When the reaction Si-OH + HF → Si-F + H2O of one molecule with one Si-OH bond in amorphous SiO2 (OH/Si = 1/6, modeled as Si36O75H6) (one site selected for low TS energy, d(Si–O) = 1.62 Å, ∠Si–O–H = 118°, attacked Si with 4 O neighbors, leaving O with 1 H and 1 Si) is calculated with rev-vdW-DF2 on r2SCAN+rVV10 geometries (remark: barely checked against measurements; the glass is a bond-switching model; probably about 0.2 eV too low, to judge by coupled cluster on molecules; the highest of 2 saddles), the transition-state energy relative to the gas-phase molecule and pristine glass is 0.35 eV and the activation energy relative to the molecule's lowest-energy state next to the bond is 0.85 eV. When the gas-phase dissociative electron attachment e⁻ + LaOBr → LaBr⁻ + O is calculated with B2GP-PLYP-D3(BJ)//ωB97X-D3(BJ) (remark: not checked against measurements; spin-contaminated), the thermodynamic energy threshold E_thr at 0 K is 6.69 eV. When WF3 adsorbate on the silicon-terminated (112) face of tetragonal-phase WSi2 is calculated with rev-vdW-DF2 (remark: some starts fell apart, so it may be short-lived), the nearest-neighbour W_ads–Si_surf distance is 2.51 Å, the shortest bond between an W atom of the adsorbate and an W atom of the surface is 3.30 Å, the nearest-neighbour F_ads–Si_surf distance is 1.76 Å and the longest tungsten-fluorine bond length in the adsorbate is 2.30 Å. We ran r2SCAN+rVV10 on a Pca2_1 ZrO2 (001) slab in vacuum (6 cation layers) (polar axis c, positive face has 1 O swapped out for N and negative face gains an equal number of H⁺ per 27 Å² cell) (remark: not checked against measurements; sensitive to the arrangement of H; the k-mesh can miss a band edge) and found that its electron affinity from the bulk CBM at the positive polar surface is 3.73 eV and its bulk-based EA of the negatively polarized surface is 2.39 eV. When the second intermediate in the aqueous cleavage of the Ti-O bond of Ti(OH)2F-OTi(OH)3 (a cluster model of TiO2) by F⁻ (3 further explicit waters, etchant at 1 mol/L, a path on which the metal first binds the new group; at this point: with the bond whole and a new group other than water on the metal) is calculated with B3LYP-D4/C-PCM, the Ti–O_LG distance (LG: leaving group) is 2.037 Å. We ran transition-state theory on rev-vdW-DF2//r2SCAN+rVV10 on the reaction N-H* + SiMe3(NMe2) → N-SiMe3* + HNMe2 (SiMe3(NMe2) = (dimethylamino)trimethylsilane) on Si(100)-(2×1) with one Si–NH2 and one Si–H per dimer and all Si–NH2 sites along the same edge of the row (1.18 nm² slab cell, gas phase at 10 Pa) (remark: not checked against measurements) and found that its Arrhenius desorption energy E_des of the gaseous product, T = 250 °C is 0.29 eV and its log10(k_des/s⁻¹) of the gaseous product at 250 °C is 12.9. When Sb on In's site in zinc-blende InP (F-43m) (charge +2) is calculated with PBEsol (partly with r2SCAN force constants) + T-matrix (remark: not checked against measurements; the defect's scattering is probably a little low; a weak resonance can come from the cell's size), the resonance frequency for phonon scattering is 2.7 THz. We ran r2SCAN+rVV10 on the reaction N-H* + Si(OEt)4 → N-Si(OEt)3* + EtOH (first ligand exchange) on β-Si3N4(0001), surface coverage 6.0 NH2 nm⁻² and 6.0 NH nm⁻² (surface supercell of 1.50 nm²) and found that its zero-point energy correction to the activation energy from the adsorbed state is -0.10 eV, its ΔE_ZPE of the TS with respect to the separated reactants is -0.09 eV, its zero-point vibrational energy (ZPVE) correction to the adsorption energy of the reactant before it reacts is 0.00 eV and its ΔZPE of reaction (separated reactants → separated products) is -0.02 eV. We ran detailed balance with unit sticking on r2SCAN+rVV10//rev-vdW-DF2 on MoOI3 adsorbate on the silicon-terminated (112) face of tetragonal-phase MoSi2 (remark: the same calculation in rev-vdW-DF2 missed its lab check on binding energies; some starts fell apart, so it may be short-lived) and found that its log10 of the rate constant for desorption in s⁻¹ at 200 °C is -26.4, its log10 of the rate constant for desorption in s⁻¹ at 300 °C is -18.5 and its log10 of the rate constant for desorption in s⁻¹ at 400 °C is -12.9. When the gas-phase dissociation WH2⁻ → WH + H⁻ is calculated with ωB97M-V//ωB97X-D3(BJ) (remark: not checked against measurements), the dissociation energy D_0 is 2.89 eV. We ran r2SCAN-D4/SMD//B3LYP-D4 on Ge-Ge bond cleavage in Ge(GeH3)2(OH)-GeH3 (a cluster model of germanium) by OH⁻ in aqueous solution (1 M etchant, 3 more waters treated explicitly, associative channel) (remark: this method missed its lab check; ωB97M-V's barriers for Ge and SiGe are far above those from measured etch rates) and found that its maximum Gibbs energy rise from the reactants or any minimum to a later transition state at 25 °C is 69.0 kJ/mol and its per-bond log10 TST rate (rate in s⁻¹) for 1 M etchant at T = 25 °C is 0.7. We ran transition-state theory on rev-vdW-DF2//r2SCAN+rVV10 on isopropoxodimethylaluminium adsorbed on a full inhibitor layer of acetic acid (bound by AcOH → C2H3O2* + ½ H2; 7.4 per nm²), less one molecule per cell, on clean tungsten (110) surface (1.48 nm² slab cell, gas phase at 10 Pa) (remark: not checked against measurements; a better pose may have been missed; the adsorbed precursor has a lower state, perhaps behind a barrier; with estimated vibrations) and found that its base-10 logarithm of the equilibrium fractional coverage of the intact adsorbate at 250 °C, without reactions is -10.8. When the initial uptake of MoOCl4 after the inhibitor butylphosphonic acid (100 Pa; a layer with a one-molecule gap in each cell wherever it stays) on bare Mo(110) versus amorphous SiO2 with 4.1 OH per nm² (precursor at 10 Pa) is calculated with transition-state theory on r2SCAN+rVV10 (no better than guessing on published processes) (remark: this method missed its lab check on sticking probabilities; first steps on ideal surfaces, not a film's selectivity; one patch of a glass that a learned potential made; the slab has a lower form; this approach missed its lab check on selectivity; uptake on SiO2 is rough), the log10 of the uptake rate ratio of Mo(110) to SiO2 at 250 °C is 8.3. When a 6-atom Pd cluster on Ru(0001), with a quarter layer of O in hcp hollows (2×2) (lowest form found, unreacted with the surface) is calculated with GGA-PBEsol (remark: the same calculation in r2SCAN+rVV10 missed its lab check; a larger cell may hold a lower, longer shape; rests on an intact structure that is metastable against reacting with the surface), the energy released per atom when isolated adatoms aggregate into the cluster (positive if exothermic) is 0.25 eV, the adatom detachment energy (one atom, final state an isolated adatom) is 0.22 eV, the E/atom above the bulk metal is 0.52 eV, the per-atom atomisation energy of the adsorbed cluster into gas-phase atoms, leaving the clean slab is 3.92 eV, the energy cost of dividing into two surface-bound clusters with 4 and 2 atoms is 0.54 eV and the energy cost of dividing into two surface-bound clusters with 3 and 3 atoms is 0.35 eV. When an O atom (bonded to 2 In and 1 Ga; 3.93 Å from the defect) at interstitial H (charge -1; as a hydroxyl; nearest metals Ga at 2.3 Å, In at 2.5 Å, Ga at 2.6 Å, In at 2.8 Å and Ga at 2.9 Å) in amorphous In-Ga-Zn-O (In:Ga:Zn = 1:2:1) is calculated with r2SCAN meta-GGA (remark: not checked against measurements; a learned potential made the glass; it may ionize in a larger cell; metals trap two of the electrons, and in HSE06 such forms are almost never as stable as charge +1; includes a lasting rearrangement of the glass; without the cell's charged background, about 0.2 eV higher per unit of positive charge; with the core hole its sign may differ), the initial-state chemical shift of the O 1s binding energy from its mean in the defect-free film is -0.39 eV and the defect-induced initial-state shift in the O 1s binding energy of the same atom is -0.09 eV. We ran r2SCAN+rVV10 on the reaction O-H* + RuO4 → O-RuO3(OH)* on amorphous SiO2 with 4.1 OH per 100 Å² of surface (supercell area of 1.45 nm²) (remark: not checked against measurements; one patch of a glass that a learned potential made; the slab has a lower form) and found that its E(adsorbed products) − E(separated reactants) is 0.51 eV. We ran r2SCAN meta-GGA on NbGe2 (P6222) (r2SCAN structure) and found that its G/A (ballistic) across (0001) is 0.400 ×10¹⁵ S/m², its G/A (ballistic) across (10-10) is 0.409 ×10¹⁵ S/m², its G/A (ballistic) across (11-20) is 0.421 ×10¹⁵ S/m² and its G/A (ballistic) across (10-11) is 0.429 ×10¹⁵ S/m². When H on O's site in hexagonal La2O3 (P-3m1) (on the 1a site with 6 La + 6 O neighbours at a mean 2.94 Å) is calculated with HSE06 hybrid DFT (remark: r2SCAN misplaces the host's 4f levels; a less sure level; may be too shallow; the host's gap may be too narrow; this method missed its lab check), the (+1/0) thermodynamic transition level above the valence band edge is 4.87 eV and the (+1/0) thermodynamic transition level below the conduction band edge is 0.40 eV. When an O atom (bonded to 4 In at 2.03 to 2.50 Å) in amorphous In-Ga-O with In:Ga = 3:1 (defect-free quenched configuration #3) is calculated with r2SCAN with semicore states (remark: such values missed their lab check; a learned potential made the glass), the ¹⁷O NMR quadrupolar coupling parameter C_Q is 3.42 MHz. We ran r2SCAN+rVV10 on the reaction Zn* + NbF5(g) → [1 Nb in Zn's place, with 3 F adsorbed]* + ZnF2(g) at a top Zn atom (originally bonded to 3 O) on clean wurtzite ZnO(10-10) surface (cell area 1.34 nm²) (remark: not checked against measurements) and found that its conversion energy ΔE_conv is -0.28 eV. When the Fe(CO)4 + F⁺ + 2e⁻ channel in the electron ionization of gas-phase FeF(CO)4 is calculated with B2GP-PLYP-D3(BJ)//ωB97X-D3(BJ) (remark: not checked against measurements; a ground state's spin is unsure; spin-contaminated), the thermodynamic energy threshold E_thr at 0 K is 21.13 eV. When the Ga_C defect in zinc blende silicon carbide is calculated with r2SCAN with HSE06 band edges (remark: this method missed its lab check), the (+2/+1) thermodynamic transition level above the valence band edge is 0.86 eV, the (+2/+1) thermodynamic transition level below the conduction band edge is 1.36 eV, the (+1/0) thermodynamic transition level above the valence band edge is 1.31 eV, the (+1/0) thermodynamic transition level below the conduction band edge is 0.91 eV, the (0/−1) thermodynamic transition level above the valence band edge is 1.79 eV and the (0/−1) thermodynamic transition level below the conduction band edge is 0.43 eV. When SiC (3C, F-43m) is measured, the defect level above the valence band is 0.34 eV (for Ga, acceptor) and the defect level above the valence band is 343 meV (single crystal, for Ga, acceptor, cubic site, photoluminescence). When the gas-phase reaction InMe2Cl + NH3 → InMeCl(NH2) + CH4 is calculated with PBE0-D3(BJ) (remark: not checked against measurements; the barrier from the reactants' complex may be much higher), the ΔH‡ (298 K), one step, relative to separated reactants is 75.7 kJ/mol and the single-step activation entropy from isolated reactants at T = 298 K, p = 1 bar is -144 J/(mol K). We ran scalar-relativistic r2SCAN on an isolated pair of neutral P and Ba atoms (lowest electronic state found, spin-unrestricted) and found that its expectation value of the S² operator with the atoms 0.25 Å apart is 4.75, its expectation value of the S² operator with the atoms 0.3 Å apart is 4.75, its expectation value of the S² operator with the atoms 0.35 Å apart is 0.76, its expectation value of the S² operator with the atoms 0.4 Å apart is 0.76, its expectation value of the S² operator with the atoms 0.45 Å apart is 3.76 and its expectation value of the S² operator with the atoms 0.5 Å apart is 3.76.